Computed values

| formula | space group | system | method | result |
|---|---|---|---|---|
| B₄P₃N | Imm2 | - | GFN1-xTB (tight binding) | hole mass (harmonic mean over directions) 0.467 m_e; highest zone-centre vibration of the computed cell 1084 cm⁻¹ |
| Mo2Ru3Ni | P-6m2 | - | r²SCAN | net magnetic moment 0.15 μB per atom |
| Cu2CdSiS4 | Pmn21 | Ge substituting for S (site 2 of 3), 1 in 16 | r²SCAN | lattice constant a 7.530 Å; lattice constant b 6.505 Å; lattice constant c 6.322 Å; mean distance from the doped site to its 4 nearest neighbours 2.429 Å; change in volume per atom 1.270 % |
| MgZrSn | P4/nmm | (001) surface, 7.8 Å slab | r²SCAN | density of states within about 0.2 eV of the Fermi level 0.726 states/eV per atom |